DFT results

crystal; case; theory; q_Bader of the reacting Si atom at the TS [e]
silanol-terminated SiO2(101) in the α-cristobalite structure, α_OH = 4.9 OH/nm² (single silanols only); reaction O-H* + SiMe(OMe)3 → O-SiMe(OMe)2* + MeOH (first ligand exchange), 1.63 nm² cell; r2SCAN+rVV10; 3.23